Computed values

NaTlF2 (space group P4/nmm) / r²SCAN+SOC / VB spin splitting 0.00 meV / valence-band linear Rashba/Dresselhaus spin-splitting coefficient 0.00 eV Å / CB spin splitting 0.00 meV / conduction-band spin-splitting coefficient α 0.00 eV Å
Co2Pd2AsP (space group P4mm, tetragonal) / r²SCAN / real part of the dielectric constant at a wavelength of 633 nm 4.6 / imaginary part of the dielectric constant at a wavelength of 633 nm 17
ZrPd4In3 (space group P4/mmm, tetragonal) / r²SCAN / second-order elastic constant C11 208 GPa / second-order elastic constant C12 82.2 GPa / second-order elastic constant C13 124 GPa / second-order elastic constant C33 159 GPa / second-order elastic constant C44 60.6 GPa / second-order elastic constant C66 23.7 GPa
K2MgThTe4 (space group P2/m) / HSE06 / computed energy gap 1.81 eV